{"compound": "(110)-oriented bcc molybdenum surface", "system": "d_slab = 11.0 Å", "method": "LDA", "average nearest-neighbor distance ⟨d_NN⟩ [Å]": 2.623, "distance between the top and bottom atomic planes of the slab [Å]": 8.604, "shortest interatomic contact [Å]": 2.605}
{"compound": "cotunnite-type CaH2", "space_group": "Pnma", "system": "La substituting for Ca, 1 in 8", "method": "PBEsol+U", "remark": "doubtful", "total magnetic moment per cell [Bohr magnetons]": 0.399, "maximum local spin moment [Bohr magnetons]": 0.069}